First-principles data

| Compound | Symmetry | Case | Functional | Remark | Result |
|---|---|---|---|---|---|
| cubic InP | F-43m | V(P) center, total magnetic moment 0 μB for q = +3 and 1 μB for q = +2 | HSE06 hybrid DFT | one charge is never the lowest (negative U); such values missed their lab check | structural relaxation energy of the q = +3 state from the atomic positions of the q = +2 state 0.53 eV; S_HR in charge state +3, from the geometry of charge state +2 54; accepting-mode phonon energy ħΩ for charge state +3, along the +3/+2 configuration coordinate 9 meV; structural relaxation energy of the q = +2 state from the atomic positions of the q = +3 state 0.46 eV; S_HR in charge state +2, from the geometry of charge state +3 49; accepting-mode phonon energy ħΩ for charge state +2, along the +3/+2 configuration coordinate 9 meV |
| α-Al2O3 | R-3c | P(O) center, ground-state structure at each charge state q | DD-r2SCAN | not checked against measurements | relaxation volume of the defect with charge 0 16.3 Å³ |